DFT results

Calculations on AlSb₂ (#36) with r2SCAN+rVV10 yield a bulk modulus K of 34 GPa. With r2SCAN+rVV10, we obtain for Sn₂ZrN₄ (#74) a bulk modulus K of 196 GPa. With r²SCAN, we obtain for PtSi₂ (#225) a bulk modulus K of 169 GPa. Calculations on ScW2Mo (P4/nmm) with r²SCAN yield a bulk modulus K of 150 GPa. With r²SCAN, we obtain for NiAs-type PtSb a bulk modulus K of 137 GPa. With r2SCAN+U, we obtain for Fe₁₂SbO₃₂P₇ (#1) a bulk modulus K of 89 GPa. Calculations on Co2Ti3O8 (R-3m) with r2SCAN+U yield a bulk modulus K of 152 GPa. Calculations on Rh₄FeMn₂Sb (#59) with r²SCAN yield a bulk modulus K of 190 GPa.